| Compound | Symmetry | System | Theory | Remark | Result |
|---|---|---|---|---|---|
| tetragonal NdRh2Ge2 | I4/mmm, tetragonal | - | r2SCAN | 4f levels left out | calculated VBM–CBM gap 0.00 eV |
| hexagonal AlTi2V2N3 | P63/mmc, hexagonal | neutral missing N atom (Va_{N}) | r2SCAN | - | net moment change per monovacancy (ΔM_vac) 0.00 μB |